{"formula": "reaction Ti(cyclo[CCHCHCHCH])Cl3* → TiCl3* + cyclo[CCHCHCHCH]* on Si/Ti-terminated C54-TiSi2(131) (axes a < b < c)", "xc": "harmonic transition-state theory on r2SCAN+rVV10//rev-vdW-DF2", "remark": "the same calculation in rev-vdW-DF2 missed its lab check on barriers; an adsorbate's ring lies on the surface, and has nearly left its metal; close to its periodic image, so may depend on the cell's size; the saddle has no imaginary mode on a rigid slab; the barrier may be too low, as DFT didn't follow the whole path; the saddle is mainly another motion than the bond's breaking", "log10 of the forward rate constant in s⁻¹ (200 °C)": -0.3, "log10 of the forward rate constant in s⁻¹ (300 °C)": 2.0, "log10 of the forward rate constant in s⁻¹ (400 °C)": 3.6}
{"formula": "the reaction Rh(acac)(CO)2* + O* → Rh(acac)(CO)* + CO2* on Rh(211) precovered with 7.9 O per nm²", "case": "1.78 nm² cell, acac: acetylacetonate", "xc": "harmonic transition-state theory on rev-vdW-DF2", "remark": "this method missed its lab check on clean surfaces' barriers; the surface itself rearranges; the layer rearranges into a higher form than its reference, and a lower one may exist; the barrier may be too high, as the path starts above the reactants' lowest state; the barrier may be too low, as DFT didn't follow the whole path; DFT didn't follow the whole path; may be too fast, as any rise to the separated fragments isn't counted", "log10 of the forward rate constant in s⁻¹ (200 °C, per site at unit coverages)": -10.8, "log10 of the forward rate constant in s⁻¹ (300 °C, per site at unit coverages)": -6.7, "log10 of the forward rate constant in s⁻¹ (400 °C, per site at unit coverages)": -3.8}
{"formula": "the reaction Zr(CH3CH(CH2)CH3)CpCl2* → Zr(CH3C(CH2)CH3)CpCl2* + H* on Al-terminated D023-ZrAl3(110)", "xc": "harmonic transition-state theory on optB88-vdW//rev-vdW-DF2", "remark": "the same calculation in rev-vdW-DF2 missed its lab check on barriers; the barrier may be too low, as DFT didn't follow the whole path", "log10 of the forward rate constant in s⁻¹ (200 °C)": 9.5, "log10 of the forward rate constant in s⁻¹ (300 °C)": 10.1, "log10 of the forward rate constant in s⁻¹ (400 °C)": 10.5}
{"formula": "reaction Si2H6* → 2 SiH3* on Ni/Si-terminated NiSi(111) precovered with 1.7 CH2CHCH2 per nm²", "case": "slab area 1.16 × 10⁻¹⁴ cm² per cell", "xc": "harmonic transition-state theory on RPBE//rev-vdW-DF2", "remark": "an adsorbed state may be short-lived; it may split as it lands; the saddle has no imaginary mode on a rigid slab; the surface itself rearranges; an earlier saddle may be higher; the reactant is unbound in this method, so this means little", "log10 of the forward rate constant in s⁻¹ (200 °C)": 6.2, "log10 of the forward rate constant in s⁻¹ (300 °C)": 6.9, "log10 of the forward rate constant in s⁻¹ (400 °C)": 7.5}
{"formula": "reaction Si2H6* → 2 SiH3* on Si-terminated CoSi2(111) precovered with 3.4 (EtCp) per nm²", "case": "slab area 1.49 × 10⁻¹⁴ cm² per cell", "xc": "harmonic transition-state theory on RPBE//rev-vdW-DF2", "remark": "the layer has a lower arrangement that the search missed; DFT didn't follow the whole path; the reactant is unbound in this method, so this means little", "log10 of the forward rate constant in s⁻¹ (200 °C)": -23.4, "log10 of the forward rate constant in s⁻¹ (300 °C)": -17.5, "log10 of the forward rate constant in s⁻¹ (400 °C)": -13.4}
{"formula": "CH3CH(CH3)OH* → CH3C(CH3)OH* + H* on EtCp-precovered Ir(111) (1.9 EtCp/nm²)", "case": "slab area 1.61 × 10⁻¹⁴ cm² per cell", "xc": "harmonic transition-state theory on RPBE//rev-vdW-DF2", "remark": "may be too fast, as any rise to the separated fragments isn't counted", "log10 of the forward rate constant in s⁻¹ (200 °C)": 3.5, "log10 of the forward rate constant in s⁻¹ (300 °C)": 5.1, "log10 of the forward rate constant in s⁻¹ (400 °C)": 6.3}
{"formula": "the reaction Hf(CH3O)* + H* → Hf* + CH3OH* on Si-terminated HfSi(210) (axes b < c < a)", "xc": "harmonic transition-state theory on RPBE//rev-vdW-DF2", "remark": "the saddle is only one stage's, and another may be higher; the barrier may be too low, as DFT didn't follow the whole path; DFT didn't follow the whole path", "log10 of the forward rate constant in s⁻¹ (200 °C, per site at unit coverages)": -9.0, "log10 of the forward rate constant in s⁻¹ (300 °C, per site at unit coverages)": -5.0, "log10 of the forward rate constant in s⁻¹ (400 °C, per site at unit coverages)": -2.2, "log10 of the backward rate constant in s⁻¹ (300 °C, per site at unit coverages)": 8.1}
{"formula": "reaction RuCp2* → Ru(cyclo[CCHCHCHCH])(Cp)* + H* on Ru(10-15) precovered with 1.8 (Cp) per nm²", "case": "slab area 1.69 × 10⁻¹⁴ cm² per cell", "xc": "harmonic transition-state theory on rev-vdW-DF2", "remark": "this method missed its lab check on clean surfaces' barriers; an adsorbate's ring lies on the surface, and has nearly left its metal; may be too fast, as any rise to the separated fragments isn't counted", "log10 of the forward rate constant in s⁻¹ (200 °C)": 10.4, "log10 of the forward rate constant in s⁻¹ (300 °C)": 10.9, "log10 of the forward rate constant in s⁻¹ (400 °C)": 11.3}
{"formula": "the reaction NH3* → NH2* + H* on Mo(321) precovered with 14.4 NH per nm²", "case": "1.11 nm² cell", "xc": "harmonic transition-state theory on rev-vdW-DF2", "remark": "this method missed its lab check on clean surfaces' barriers; the search may have missed a lower arrangement of the layer", "log10 of the forward rate constant in s⁻¹ (200 °C)": 8.8, "log10 of the forward rate constant in s⁻¹ (300 °C)": 9.4, "log10 of the forward rate constant in s⁻¹ (400 °C)": 9.8, "log10 of the backward rate constant in s⁻¹ (300 °C, per site at unit coverages)": -2.7}
{"formula": "C2(ads) → 2 C(ads) on NiAl(100) (Al termination)", "xc": "harmonic transition-state theory on r2SCAN+rVV10//rev-vdW-DF2", "remark": "the same calculation in rev-vdW-DF2 missed its lab check on barriers; the saddle has no imaginary mode on a rigid slab", "log10 of the forward rate constant in s⁻¹ (200 °C)": -8.2, "log10 of the forward rate constant in s⁻¹ (300 °C)": -4.4, "log10 of the forward rate constant in s⁻¹ (400 °C)": -1.8, "log10 of the backward rate constant in s⁻¹ (300 °C, per site at unit coverages)": -16.7}
{"formula": "the reaction Zn(C2H5)(acac)* → Zn(acac)* + C2H5* on Co(0001)", "case": "acac: acetylacetonate", "xc": "harmonic transition-state theory on rev-vdW-DF2", "remark": "this method missed its lab check on barriers; a bond is so stretched that an adsorbate may be little more than its pieces", "log10 of the forward rate constant in s⁻¹ (200 °C)": 9.3, "log10 of the forward rate constant in s⁻¹ (300 °C)": 9.9, "log10 of the forward rate constant in s⁻¹ (400 °C)": 10.4}
{"formula": "reaction Ni(CH3NC(CH3)NCH2)(Me-amd)* → Ni(Me-amd)* + CH3NC(CH3)NCH2* on Al-terminated Ni2Al3(10-11)", "case": "Me-amd: N,N'-dimethylacetamidinate", "xc": "harmonic transition-state theory on r2SCAN+rVV10//rev-vdW-DF2", "remark": "the same calculation in rev-vdW-DF2 missed its lab check on barriers", "log10 of the forward rate constant in s⁻¹ (200 °C)": 3.5, "log10 of the forward rate constant in s⁻¹ (300 °C)": 5.3, "log10 of the forward rate constant in s⁻¹ (400 °C)": 6.6, "log10 of the backward rate constant in s⁻¹ (300 °C, per site at unit coverages)": -1.3}
{"formula": "reaction CNH2* → NH2* + C* on Mo/Si-terminated tetragonal MoSi2(110)", "xc": "harmonic transition-state theory on r2SCAN+rVV10//rev-vdW-DF2", "remark": "the same calculation in rev-vdW-DF2 missed its lab check on barriers", "log10 of the forward rate constant in s⁻¹ (200 °C)": -0.4, "log10 of the forward rate constant in s⁻¹ (300 °C)": 2.1, "log10 of the forward rate constant in s⁻¹ (400 °C)": 3.9, "log10 of the backward rate constant in s⁻¹ (300 °C, per site at unit coverages)": -1.1}
{"formula": "AlH3Cl* → AlH2Cl* + H* on Al/Cu-terminated θ-CuAl2(101)", "xc": "harmonic transition-state theory on rev-vdW-DF2", "remark": "this method missed its lab check on barriers", "log10 of the forward rate constant in s⁻¹ (200 °C)": 10.1, "log10 of the forward rate constant in s⁻¹ (300 °C)": 10.6, "log10 of the forward rate constant in s⁻¹ (400 °C)": 10.9, "log10 of the backward rate constant in s⁻¹ (300 °C, per site at unit coverages)": 7.2}
{"formula": "Si3H8(a) → SiH3SiHSiH3(a) + H(a) on Si-terminated Mo3Si(110) predosed to a coverage of 7.4 Br atoms/nm²", "case": "slab area 1.35 × 10⁻¹⁴ cm² per cell", "xc": "harmonic transition-state theory on r2SCAN+rVV10//rev-vdW-DF2", "remark": "the same calculation in rev-vdW-DF2 missed its lab check on clean surfaces' barriers; it may split as it lands; the saddle has no imaginary mode on a rigid slab", "log10 of the forward rate constant in s⁻¹ (200 °C)": -1.1, "log10 of the forward rate constant in s⁻¹ (300 °C)": 0.8, "log10 of the forward rate constant in s⁻¹ (400 °C)": 2.1}
{"formula": "reaction Al(N(CH3)2)(dmap)* → Al(dmap)* + N(CH3)2* on Al/Cu-terminated η2-CuAl(001) (axes b < c < a)", "case": "dmap: 1-dimethylamino-2-propoxide", "xc": "harmonic transition-state theory on rev-vdW-DF2", "remark": "this method missed its lab check on barriers", "log10 of the forward rate constant in s⁻¹ (200 °C)": 1.7, "log10 of the forward rate constant in s⁻¹ (300 °C)": 3.8, "log10 of the forward rate constant in s⁻¹ (400 °C)": 5.4, "log10 of the backward rate constant in s⁻¹ (300 °C, per site at unit coverages)": 6.3}